the reaction RhCp(CO)2* + H* → Rh(CO)2* + CpH* on Rh(211) precovered with 11.2 H per nm², 1.78 nm² cell by harmonic transition-state theory on RPBE//rev-vdW-DF2 (remark: an adsorbate's ring lies on the surface, and has nearly left its metal; the barrier may be too low, as DFT didn't follow the whole path; DFT didn't follow the whole path; may be too fast, as any rise to the separated fragments isn't counted) → log10 of the forward rate constant in s⁻¹ (200 °C, per site at unit coverages) 5.2, log10 of the forward rate constant in s⁻¹ (300 °C, per site at unit coverages) 6.6, log10 of the forward rate constant in s⁻¹ (400 °C, per site at unit coverages) 7.6